* NaCuIn<sub>2</sub>Se<sub>4</sub> (I-42m, no. 121), same cell size and shape as AgCuIn<sub>2</sub>Se<sub>4</sub>: DFT-PBEsol calculated E<sub>gap</sub> 0.15 eV
* NbRu<sub>3</sub>O<sub>8</sub> (C2/m, no. 12), at 20 gigapascals: PET-MAD-S 1.6 (machine-learned potential) mean atomic volume 9.9 Å3/atom
* magnesium zirconate (P4mm, no. 99): DFT (LDA) mean atomic volume 13.5 Å3/atom
* CaSnZn<sub>2</sub>O<sub>4</sub> (Pmm2, no. 25): DFT-PBEsol calculated lowest direct bandgap 1.990 eV
* BaMoF<sub>6</sub> (R-3, no. 148), strained +2.25% in shear between [11-20] and [0001]: DFT-HSE06 maximum local spin moment 1.731 μ_B
* FrKLuAgCl<sub>6</sub> (F-43m, no. 216): PET-MAD-S 1.6 (machine-learned potential) ΔE<sub>f</sub> -2.11 eV atom⁻¹
* VSn4S8Se2 (P3m1): DFT-r2SCAN density of electronic states g(E) within roughly 0.4 eV on either side of the Fermi level 0.183 states/eV per atom, spin polarisation of the electronic states near the Fermi level 67.38 %, maximum local spin moment 1.424 μ_B
* Sb<sub>2</sub>O<sub>2</sub>Se (Immm, no. 71), at 0.5 gigapascals: DFT-r2SCAN largest Se–ligand distance in the first coordination shell 2.865 Å, volumetric strain -0.591 %